Computed values

DFT-LDA predicts that SnB2TiS6 (R-3) has an atomic volume of 18.8 A^3/atom. r2SCAN meta-GGA predicts that YRu2B2 (I4/mmm) has a density of states N(E) averaged over approximately EF ± 0.2 eV of 0.386 states/eV per atom, a G_Hill of 58.22 GPa, a Hill Young's modulus EH of 151.6 GPa, an elastic stiffness coefficient c11 of 277.6 GPa, an elastic stiffness coefficient c12 of 111.5 GPa and an elastic stiffness coefficient c13 of 53.59 GPa. DFT-LDA gives Zn5Se3STe (Cm) (+1% biaxial strain in the (001) plane) an atomic volume of 22.4 A^3/atom. HSE06 hybrid DFT predicts that PdGeS4 (P2/m) (at 2 GPa) has a theoretical bandgap of 0.68 eV. RPA@r2SCAN predicts that SrAl2H2 (P-3m1) (remark: doubtful: it includes the strain energy of another functional's geometry) has an E_f of -0.36 eV atom⁻¹. r2SCAN meta-GGA gives LiAgMgSiSe3Te (P1) a hole conductivity effective mass (directional harmonic mean) of 0.945 m₀. r2SCAN meta-GGA gives Rb2MgGeTe4 (I-42m) (+1.6% biaxial strain in the (100) plane) (remark: without LO-TO splitting) a highest phonon wavenumber at q = 0 (without LO–TO splitting) of 258 cm⁻¹. r2SCAN+D3(BJ)-ATM gives NiAs-type MgTe (P6_3/mmc) (+1.5% shear strain between [1-100] and [11-20]) a static dielectric constant ε0 of 17.4. Experiment gives unstrained MgTe (β, wurtzite, P63mc) a static permittivity of 6.1. r2SCAN meta-GGA gives In2Ga2AlP5 (R3m) a length of lattice vector a of 3.985 angstrom, a c lattice constant of 48.98 angstrom, a D_calc of 4.074 g/cm3 and an average nearest-neighbor distance of 2.397 angstrom. EAM (force field) predicts that C15 TiCo2 (Fd-3m) (remark: without LO-TO splitting) has a highest phonon wavenumber at q = 0 (without LO–TO splitting) of 414 cm⁻¹. PET-OMAD-S (machine-learned potential) gives SrAg2GaAl (Imm2) (remark: doubtful: it relaxed to a cell whose proportions differ from the given one's by over 8%) a G_Hill of 17.29 GPa, a Hill Young's modulus EH of 47.30 GPa, a ν (Hill average) of 0.368, a longitudinal wave velocity of the polycrystalline aggregate of 3.641 km/s, an aggregate shear-wave velocity VS of 1.664 km/s and a ΘD (elastic) of 201.5 K. DFT (PBEsol) gives Y4AgZn (P4/mmm) an E_f of -0.21 eV atom⁻¹.